Computed values

Task: estimate the HSE06 result for MgZnSe2 (Pmn21) (remark: doubtful).
Answer: directionally averaged hole effective mass (harmonic mean) 0.404 m0

Task: estimate the vdW-DF result for HfSe2I2 (P-1).
Answer: directionally averaged hole effective mass (harmonic mean) 1.196 m0

Q: What does rVV10 give for a sheet of Hf5S7Se3 (Cm) (2 layers)?
A: The directionally averaged hole effective mass (harmonic mean) is 0.242 m0.

Task: estimate the r2SCAN result for HfSi4Ge2C7 (Cm) (remark: doubtful).
Answer: directionally averaged hole effective mass (harmonic mean) 0.836 m0

In experiments on ZnSiP2 (I-42d), the hole mass is 0.4 m_e.
Q: What does PBEsol give for zinc silicon diphosphide (Fdd2)?
A: The directionally averaged hole effective mass (harmonic mean) is 0.269 m0.

Q: What does LDA give for alpha-PbO2-type germanium oxide (Pbcn) (remark: doubtful)?
A: The directionally averaged hole effective mass (harmonic mean) is 0.894 m0.

Task: estimate the PBEsol result for Cs3RbCd2Pb2 (Pm) (remark: doubtful: the gap is so narrow that the bands may be inverted).
Answer: directionally averaged hole effective mass (harmonic mean) 0.870 m0

Q: What does optPBE-vdW give for Ag2AlBO4 (I-4) (remark: doubtful)?
A: The directionally averaged hole effective mass (harmonic mean) is 3.284 m0.

Task: estimate the r2SCAN result for NaAlSe2 (I-42d).
Answer: directionally averaged hole effective mass (harmonic mean) 0.637 m0, isotropic shear modulus μ (Hill approximation) 10.85 GPa, VRH Young's modulus 29.28 GPa, C11 69.28 GPa, C12 25.03 GPa and C13 28.76 GPa

Task: estimate the rVV10 result for a 2D sheet of RhClI2 (C2/m) (layer count 2) (remark: doubtful).
Answer: directionally averaged hole effective mass (harmonic mean) 4.003 m0

Task: estimate the rVV10 result for a 2D sheet of ZrSSe (P2/m) (1 layer thick).
Answer: directionally averaged hole effective mass (harmonic mean) 0.194 m0

Task: estimate the SCAN result for a sheet of AuGaTe2 (Ibam) (2 layers).
Answer: directionally averaged hole effective mass (harmonic mean) 0.201 m0